Relaxed structures from a DFT study of O on As's site at the B core of the 30° Shockley partial in BAs (F-43m)

They can include metastable forms and reference structures, such as a clean host or a free molecule. Learned potentials proposed many of the starting structures, and made any amorphous part.

The defect in the dipole's cell (As287B288O, charge +1), relaxed in r2SCAN:
576
Lattice="18.0959 -16.6167 0.8433 17.1672 16.6167 -0.6945 0 0 13.5337" pbc="T T T"
As 10.552 7.954 -0.267
B 12.526 8.642 -0.171
B 24.256 8.632 -0.21
As 12.542 10.729 -0.154
B 14.58 3.106 -0.053
As 14.526 5.179 -0.11
As 20.394 5.178 -0.082
B 16.483 5.866 -0.086
B 22.331 5.878 -0.125
As 16.463 7.938 -0.102
As 22.315 7.938 -0.14
B 18.419 8.624 -0.096
As 18.424 10.695 -0.076
B 14.521 11.401 -0.089
B 20.377 11.382 -0.095
As 18.509 2.412 -0.012
B 20.445 3.111 -0.034
As 14.568 13.476 -0.026
As 20.402 13.453 -0.043
B 16.544 14.169 0.001
As 16.664 -0.354 0.092
B 12.801 0.333 0.079
B 18.595 0.341 0.074
B 22.66 -2.4 0.232
As 10.907 -0.387 0.152
B 26.032 3.302 0.163
B 10.941 -2.473 0.255
As 24.712 -5.846 0.381
B 9.052 -5.305 0.399
As 9.054 -3.283 0.396
As 26.693 -3.004 0.426
As 7.091 -5.939 0.498
B 26.682 -5.122 0.471
B 5.176 -2.476 0.607
As 5.226 -0.373 0.738
B 28.705 -2.374 0.774
B 3.342 0.351 0.821
As 34.769 -0.354 0.96
B 32.847 0.351 1
As 3.542 2.435 0.998
B 5.549 3.112 1.078
As 28.845 -0.299 1.15
As 5.593 5.192 1.153
B 29.098 3.187 1.263
As 29.133 5.231 1.313
B 7.579 5.857 1.318
B 9.565 8.664 1.39
As 9.649 2.366 1.499
As 27.19 2.504 1.528
As 11.564 5.172 1.496
B 25.218 5.933 1.493
As 13.515 7.949 1.54
As 25.231 7.975 1.463
B 11.61 3.093 1.566
As 17.468 5.175 1.617
As 23.296 5.206 1.568
B 13.529 5.869 1.56
B 19.414 5.866 1.61
As 19.394 7.933 1.594
B 15.482 8.631 1.585
B 21.34 8.622 1.565
As 15.493 10.706 1.606
As 21.34 10.683 1.578
B 17.457 11.393 1.625
As 8.095 -0.565 1.745
B 21.525 0.35 1.748
As 15.576 2.412 1.667
As 21.399 2.42 1.678
B 17.52 3.105 1.669
B 23.3 3.147 1.656
As 17.498 13.467 1.682
B 19.456 14.161 1.675
As 15.744 -14.176 1.81
B 17.72 -13.475 1.816
As 13.749 -0.362 1.805
As 19.595 -0.351 1.772
As 25.382 -0.296 1.775
B 9.906 0.313 1.809
B 15.68 0.341 1.775
As 17.786 -11.405 1.891
B 13.907 -10.703 1.943
B 19.753 -10.714 1.914
As 19.774 -8.639 1.944
B 15.862 -7.948 1.939
As 15.849 -5.88 1.93
B 17.796 -5.186 1.921
As 11.915 -3.146 1.948
As 17.752 -3.116 1.875
B 13.84 -2.434 1.886
B 19.697 -2.422 1.875
As 13.916 -8.64 1.968
B 21.741 -7.95 1.989
As 21.736 -5.871 1.974
B 11.946 -5.215 1.987
B 23.699 -5.172 2.038
As 23.666 -3.092 1.972
B 25.619 -2.359 2.03
As 25.694 -8.658 2.138
B 10.021 -7.985 2.075
As 10.016 -5.933 2.082
B 8.07 -2.571 2.078
As 27.677 -5.85 2.207
B 6.117 -5.257 2.215
As 6.13 -3.203 2.25
B 27.153 0.551 2.193
B 29.664 -5.192 2.373
As 29.708 -3.114 2.445
B 6.346 0.315 2.408
B 31.71 -2.442 2.52
As 2.382 -0.361 2.495
B 0.462 0.349 2.537
As 31.904 -0.358 2.681
B 30.026 0.346 2.759
As 6.553 2.385 2.764
As 30.077 2.449 2.893
B 28.165 5.924 3.029
B 8.576 3.029 3.092
As 8.577 5.14 3.056
As 26.204 5.296 3.149
As 10.553 7.954 3.118
B 26.174 3.294 3.183
B 10.553 5.855 3.152
As 22.314 7.942 3.249
B 12.527 8.639 3.217
B 24.258 8.633 3.186
As 12.544 10.723 3.237
As 12.622 2.402 3.309
As 24.307 2.454 3.311
B 14.577 3.104 3.336
As 14.524 5.178 3.275
As 20.392 5.179 3.307
B 16.482 5.865 3.3
B 22.328 5.883 3.271
As 16.464 7.937 3.283
B 18.42 8.625 3.29
As 18.428 10.697 3.307
B 14.521 11.399 3.3
B 20.383 11.384 3.289
As 20.417 13.457 3.338
B 24.352 0.364 3.416
As 18.505 2.413 3.379
B 20.433 3.112 3.366
As 14.567 13.473 3.367
B 16.541 14.166 3.392
As 18.686 -14.177 3.501
B 14.84 -13.465 3.547
B 20.668 -13.477 3.535
As 16.681 -0.352 3.474
As 22.469 -0.339 3.476
B 12.743 0.333 3.484
B 18.613 0.342 3.458
As 14.876 -11.398 3.613
As 20.727 -11.405 3.607
B 16.826 -10.708 3.597
As 16.84 -8.637 3.625
B 18.794 -7.947 3.632
As 18.783 -5.875 3.623
B 14.87 -5.191 3.623
B 20.738 -5.186 3.646
As 14.828 -3.122 3.58
As 20.693 -3.114 3.593
B 10.928 -2.46 3.643
B 16.764 -2.424 3.555
B 22.64 -2.409 3.619
As 10.811 -0.394 3.557
B 22.706 -10.723 3.674
As 11.003 -8.65 3.741
As 22.73 -8.639 3.698
B 12.944 -7.952 3.673
As 12.931 -5.89 3.667
B 24.705 -7.951 3.796
As 24.712 -5.854 3.763
B 9.028 -5.24 3.79
As 9.016 -3.172 3.788
As 26.703 -3.031 3.802
As 7.087 -5.929 3.887
B 26.688 -5.137 3.853
B 5.206 -2.483 3.989
B 27.228 0.556 4.011
B 28.738 -2.394 4.129
As 5.342 -0.393 4.097
B 3.414 0.341 4.175
As 34.752 -0.357 4.369
As 28.994 -0.322 4.404
B 32.832 0.35 4.413
As 3.552 2.428 4.371
B 5.553 3.106 4.449
As 5.596 5.188 4.531
B 29.135 3.194 4.612
As 27.22 2.506 4.718
As 29.147 5.238 4.683
B 7.58 5.855 4.7
B 9.564 8.664 4.775
As 9.622 2.356 4.889
As 11.557 5.167 4.882
As 23.316 5.197 4.95
B 13.526 5.864 4.946
B 25.243 5.922 4.872
As 13.515 7.944 4.925
As 25.238 7.966 4.861
As 25.525 -0.283 5.029
B 11.596 3.083 4.952
B 23.345 3.133 5.007
As 17.47 5.175 5.004
B 19.417 5.865 4.999
As 19.394 7.931 4.98
B 15.482 8.627 4.969
B 21.34 8.619 4.954
As 15.497 10.702 4.989
As 21.338 10.679 4.968
B 17.46 11.39 5.008
B 15.692 0.342 5.147
As 15.581 2.413 5.053
As 21.426 2.42 5.061
B 17.526 3.105 5.06
As 17.505 13.464 5.063
B 19.464 14.16 5.054
As 15.788 -14.175 5.217
B 17.745 -13.473 5.215
As 13.767 -0.36 5.171
As 19.59 -0.35 5.176
B 9.798 0.3 5.247
B 21.513 0.349 5.156
As 17.794 -11.402 5.279
B 13.918 -10.694 5.323
B 19.757 -10.71 5.301
As 19.778 -8.635 5.329
B 15.867 -7.943 5.323
As 15.851 -5.876 5.316
B 17.797 -5.184 5.307
As 11.919 -3.145 5.325
As 17.752 -3.114 5.262
As 23.68 -3.082 5.349
B 13.844 -2.433 5.265
B 19.695 -2.421 5.263
As 13.922 -8.634 5.351
B 10.023 -7.981 5.449
B 21.744 -7.946 5.374
As 10.018 -5.933 5.448
As 21.74 -5.866 5.358
B 11.949 -5.212 5.366
B 23.707 -5.166 5.419
B 25.646 -2.347 5.391
As 25.693 -8.66 5.522
B 8.044 -2.565 5.547
As 27.674 -5.851 5.595
B 6.114 -5.267 5.611
As 6.117 -3.215 5.654
B 29.658 -5.187 5.762
As 29.697 -3.104 5.836
B 6.232 0.334 5.849
B 31.695 -2.436 5.909
As 8.034 -0.56 5.911
As 2.417 -0.362 5.856
B 0.501 0.349 5.902
As 31.818 -0.345 6.093
B 29.874 0.383 6.173
As 6.525 2.398 6.158
As 30.053 2.464 6.267
As 8.572 5.142 6.443
B 28.177 5.912 6.405
B 8.565 3.035 6.48
B 26.264 3.135 6.485
As 26.247 5.202 6.51
B 10.551 5.856 6.537
As 10.552 7.955 6.502
As 22.321 7.931 6.634
B 12.527 8.64 6.6
B 24.266 8.616 6.576
As 12.544 10.725 6.619
As 12.63 2.403 6.689
As 24.359 2.441 6.674
B 14.579 3.106 6.718
As 14.526 5.179 6.659
As 20.405 5.175 6.692
B 16.483 5.866 6.684
B 22.345 5.87 6.653
As 16.463 7.938 6.667
B 18.419 8.625 6.674
As 18.424 10.696 6.693
B 14.524 11.398 6.68
B 20.377 11.382 6.675
As 14.574 13.471 6.742
As 20.402 13.453 6.726
As 22.566 -0.336 6.836
B 12.801 0.333 6.847
B 18.601 0.342 6.849
B 24.521 0.381 6.76
As 18.524 2.413 6.769
B 20.468 3.109 6.754
B 16.549 14.166 6.769
As 18.711 -14.177 6.888
B 14.838 -13.47 6.93
B 20.684 -13.479 6.918
B 16.761 -2.423 6.941
As 10.907 -0.387 6.92
As 16.668 -0.351 6.863
As 14.877 -11.399 6.996
As 20.734 -11.405 6.99
B 16.828 -10.707 6.981
As 16.842 -8.636 7.009
B 18.797 -7.945 7.016
As 18.787 -5.872 7.006
B 14.867 -5.189 7.008
B 20.744 -5.18 7.03
As 14.825 -3.12 6.965
As 20.704 -3.106 6.975
B 10.941 -2.473 7.023
B 22.659 -2.406 6.997
B 22.71 -10.725 7.057
As 11.001 -8.649 7.123
As 22.732 -8.639 7.081
B 12.943 -7.953 7.057
As 12.927 -5.89 7.052
As 24.711 -5.851 7.148
B 24.706 -7.949 7.18
B 9.053 -5.305 7.168
B 26.683 -5.127 7.239
As 9.053 -3.284 7.164
As 26.69 -3.015 7.189
As 7.095 -5.949 7.276
B 5.176 -2.476 7.376
B 28.711 -2.374 7.525
As 5.226 -0.373 7.506
B 3.342 0.351 7.589
As 34.783 -0.357 7.725
B 32.871 0.351 7.764
As 3.543 2.435 7.767
B 5.549 3.113 7.846
As 28.879 -0.298 7.893
As 5.593 5.193 7.921
B 29.143 3.186 7.993
As 29.15 5.235 8.067
B 7.579 5.858 8.086
As 27.22 2.53 8.167
B 25.28 5.852 8.249
As 25.257 7.925 8.242
B 9.565 8.668 8.159
As 9.647 2.366 8.266
B 11.607 3.093 8.334
As 11.563 5.172 8.264
As 23.34 5.182 8.332
B 13.528 5.869 8.329
As 13.515 7.948 8.309
B 21.343 8.618 8.333
As 21.342 10.681 8.347
As 15.579 2.412 8.436
B 17.525 3.104 8.439
B 23.434 3.125 8.406
As 17.472 5.174 8.386
B 19.42 5.864 8.378
As 19.396 7.931 8.362
B 15.481 8.631 8.353
As 15.493 10.706 8.375
B 17.457 11.393 8.393
B 19.456 14.162 8.444
As 8.094 -0.565 8.513
As 19.614 -0.346 8.542
As 25.421 -0.284 8.538
B 15.681 0.341 8.543
B 21.554 0.349 8.519
As 21.482 2.418 8.451
As 17.498 13.467 8.452
As 15.796 -14.176 8.594
B 17.75 -13.473 8.596
As 17.757 -3.112 8.643
B 19.704 -2.418 8.644
As 13.75 -0.362 8.573
B 9.904 0.313 8.576
As 17.795 -11.402 8.663
B 13.919 -10.695 8.707
B 19.759 -10.711 8.685
As 13.923 -8.635 8.734
As 19.778 -8.635 8.712
B 15.867 -7.943 8.706
As 15.853 -5.876 8.698
As 21.74 -5.867 8.742
B 17.8 -5.182 8.689
As 11.915 -3.146 8.716
As 23.674 -3.085 8.737
B 13.84 -2.434 8.654
B 10.026 -7.984 8.843
B 21.744 -7.946 8.758
B 11.947 -5.214 8.755
B 23.704 -5.166 8.805
B 8.07 -2.572 8.846
B 25.63 -2.347 8.792
As 25.694 -8.656 8.907
As 10.016 -5.934 8.851
B 27.203 0.608 8.864
As 27.676 -5.844 8.977
B 6.119 -5.259 8.985
As 6.13 -3.205 9.018
B 29.662 -5.182 9.143
As 29.703 -3.096 9.21
B 6.346 0.316 9.175
B 31.714 -2.442 9.284
As 2.384 -0.361 9.265
B 0.466 0.35 9.308
As 31.928 -0.362 9.44
B 30.062 0.344 9.497
As 6.553 2.386 9.531
As 30.092 2.437 9.621
As 8.577 5.141 9.824
B 28.177 5.933 9.784
B 8.576 3.03 9.86
B 10.553 5.856 9.919
As 10.552 7.956 9.885
B 24.268 8.617 9.943
B 26.461 3.146 9.997
As 14.524 5.177 10.041
As 26.271 5.208 9.951
B 22.348 5.87 10.024
As 16.463 7.938 10.049
As 22.323 7.933 10.011
B 12.525 8.643 9.985
As 12.541 10.731 10.004
As 12.62 2.402 10.075
As 18.524 2.412 10.14
As 24.447 2.44 10.121
B 14.574 3.103 10.101
B 20.465 3.107 10.119
As 20.407 5.175 10.068
B 16.482 5.865 10.065
B 18.42 8.625 10.055
As 18.427 10.697 10.074
B 14.519 11.402 10.068
B 20.382 11.384 10.055
As 14.563 13.476 10.135
As 20.416 13.457 10.105
As 16.685 -0.351 10.239
As 22.506 -0.332 10.246
B 18.62 0.342 10.222
B 24.4 0.371 10.194
B 16.538 14.168 10.16
As 18.696 -14.176 10.28
B 14.849 -13.464 10.312
B 20.674 -13.476 10.31
As 14.83 -3.122 10.347
B 16.765 -2.423 10.322
As 10.81 -0.394 10.323
B 12.742 0.332 10.25
As 14.875 -11.403 10.377
As 20.73 -11.402 10.378
B 16.826 -10.707 10.366
B 22.708 -10.72 10.443
As 16.84 -8.638 10.393
B 12.945 -7.953 10.439
B 18.795 -7.945 10.4
As 12.933 -5.892 10.435
As 18.786 -5.873 10.39
B 14.87 -5.191 10.39
B 20.742 -5.18 10.414
As 20.703 -3.108 10.361
B 10.927 -2.461 10.41
B 22.654 -2.398 10.387
As 11.008 -8.648 10.504
As 22.733 -8.635 10.466
As 24.715 -5.844 10.531
B 24.707 -7.944 10.564
B 9.028 -5.242 10.556
B 26.688 -5.121 10.623
As 9.015 -3.174 10.556
As 26.7 -3.006 10.567
B 27.366 0.855 10.636
As 7.091 -5.939 10.651
B 5.205 -2.48 10.755
B 28.709 -2.347 10.882
As 5.342 -0.392 10.864
B 3.413 0.342 10.944
O 27.465 2.443 10.977
As 34.749 -0.355 11.14
As 28.996 -0.256 11.147
As 3.556 2.429 11.142
B 32.826 0.352 11.183
B 5.556 3.106 11.218
B 28.898 3.054 11.246
As 5.597 5.189 11.299
As 29.076 5.163 11.429
B 7.581 5.857 11.467
B 9.564 8.669 11.542
As 11.558 5.167 11.648
B 25.248 5.899 11.625
As 25.243 7.953 11.62
As 9.622 2.356 11.655
B 11.595 3.083 11.718
As 23.319 5.195 11.714
B 13.526 5.864 11.711
As 13.514 7.945 11.69
As 19.394 7.931 11.742
B 15.482 8.628 11.735
B 21.34 8.618 11.712
As 21.338 10.679 11.73
As 25.597 -0.152 11.817
As 15.58 2.412 11.813
As 21.443 2.42 11.818
B 17.525 3.105 11.815
B 23.376 3.137 11.762
As 17.471 5.174 11.765
B 19.417 5.864 11.756
As 15.495 10.703 11.756
B 17.459 11.392 11.774
As 17.502 13.466 11.83
B 19.462 14.161 11.821
As 13.767 -0.361 11.936
As 19.593 -0.349 11.939
B 15.69 0.341 11.911
B 21.521 0.349 11.916
As 15.767 -14.175 11.988
B 17.734 -13.472 11.989
As 17.79 -11.401 12.048
As 17.751 -3.118 12.028
B 13.843 -2.434 12.031
B 19.696 -2.422 12.029
B 9.798 0.3 12.014
B 13.88 -10.749 12.086
B 19.756 -10.708 12.069
As 13.898 -8.665 12.116
As 19.78 -8.631 12.096
B 15.852 -7.963 12.089
B 21.749 -7.938 12.141
As 15.843 -5.888 12.082
As 21.749 -5.853 12.125
B 11.948 -5.215 12.132
B 17.793 -5.191 12.073
As 11.918 -3.146 12.092
As 23.705 -3.041 12.118
B 10.025 -7.986 12.211
As 10.018 -5.936 12.214
B 23.722 -5.141 12.187
B 25.687 -2.271 12.162
As 25.694 -8.657 12.289
B 8.044 -2.565 12.313
As 27.672 -5.843 12.36
B 6.113 -5.264 12.369
As 6.116 -3.213 12.416
B 29.651 -5.169 12.523
As 29.682 -3.075 12.597
As 2.413 -0.361 12.624
B 6.233 0.334 12.616
B 31.684 -2.427 12.675
As 8.035 -0.56 12.677
B 0.495 0.35 12.673
As 31.797 -0.338 12.862
As 6.528 2.398 12.926
B 29.838 0.378 12.952
As 29.898 2.446 13
B 8.567 3.035 13.247
As 8.573 5.142 13.209
B 28.171 5.895 13.176
As 26.229 5.246 13.295
B 10.552 5.855 13.302
B 24.506 0.393 13.54
As 12.63 2.403 13.454
As 24.275 2.445 13.488
As 22.553 -0.331 13.604
As 18.703 -14.176 13.656
B 14.745 -13.476 13.669
B 20.68 -13.478 13.686
B 16.811 -10.716 13.746
As 14.822 -3.124 13.73
As 20.704 -3.106 13.74
B 16.758 -2.426 13.706
As 14.848 -11.412 13.76
As 20.733 -11.404 13.757
B 22.71 -10.724 13.823
As 16.833 -8.643 13.775
As 22.733 -8.638 13.847
B 12.937 -7.963 13.823
B 18.791 -7.948 13.782
As 12.924 -5.896 13.817
As 18.785 -5.875 13.772
B 14.863 -5.195 13.774
B 20.743 -5.18 13.796
As 10.996 -8.658 13.886
B 24.706 -7.947 13.946
